According to vdW-DF-cx, MoInOF2 in P4/mmm, tetragonal has a density of states within about 0.2 eV of the Fermi level of 0.556 states/eV per atom.
According to DFT (PBEsol), UGeS in I4/mmm has a bulk modulus of 111 GPa.